First-principles data

formula & symmetry & functional & formation energy [eV/atom] \\
\hline
Zr$_{3}$RhGa$_{5}$ & P$\bar{6}$2m, No. 189 & DFT-r2SCAN & -0.75 \\
ordered Mg$_{0.5}$Cd$_{0.5}$O & R$\bar{3}$m, No. 166 & MACE-MPA-0 (machine-learned potential) & -1.95 \\
AgBS$_{2}$ & I$\bar{4}$2d, No. 122 & DFT-HSE06 & -0.32 \\
Mn2FeAl3 & P4/mmm & DFT-PBEsol & -0.27 \\
Al2PAs & R3m & DFT (LDA) & -0.53 \\
HfSi2GeO8 & Cmmm & DFT-PBEsol & -2.56 \\
Sn6S3SeTe2 & C2/m & PET-OMat-S (machine-learned potential) & -0.37 \\
LuIn$_{2}$Al & P4/mmm, No. 123 & optB88-vdW & -0.29 \\